DFT results

crystal	system	functional	result
the first transition state in the aqueous cleavage of the Si-C bond of Si(OH)2F-CH3 (a cluster model of a low-k organosilicate) by water (helped by NH3)	3 further explicit waters, etchant at 1 mol/L, associative path; at this point: Si-O forms and H transfer	B3LYP-D4/C-PCM	Si–C(leaving group) distance 1.873 Å; absolute value of the imaginary frequency 732 cm⁻¹; Si-O distance (forming bond) 1.979 Å; forming bond–leaving group bond angle 87 deg
second transition state in the aqueous cleavage of the Si-C bond of Si(OH)3-CH2Si(OH)3 (a cluster model of SiC or SiCO) by F⁻	3 further explicit waters, etchant at 1 mol/L, associative path; at this point: Si-C breaks and H transfer	B3LYP-D4/C-PCM	Si–C(leaving group) distance 2.849 Å; absolute value of the imaginary frequency 251 cm⁻¹
first transition state in the aqueous cleavage of the Si-C bond of SiF3-C(SiH3)3 (a cluster model of SiC or SiCO) by HF	3 further explicit waters, etchant at 1 mol/L, associative path; at this point: Si-F forms and H transfer	B3LYP-D4/C-PCM	Si–C(leaving group) distance 1.832 Å; absolute value of the imaginary frequency 144 cm⁻¹; Si-F distance (forming bond) 2.474 Å; forming bond–leaving group bond angle 83 deg
transition state of the gas-phase ligand exchange Pt(CH3)2(cod) + SiH2Cl2 → PtH(CH3)(cod) + SiHCl2CH3	singlet path, step 2 of 2; cod: 1,5-cyclooctadiene	ωB97X-D3(BJ)	Si–C distance (bond formed in the reaction) 2.08 Å; Si-C MBO (bond formed on reaction) 0.78